Calculated properties

At the rev-vdW-DF2 level, a cyclopentadiene molecule adsorbed on the (10-15) face of ruthenium shows a minimum adsorbate–surface C–Ru distance of 2.19 angstrom and a longest intra-adsorbate C-C bond length of 1.52 angstrom.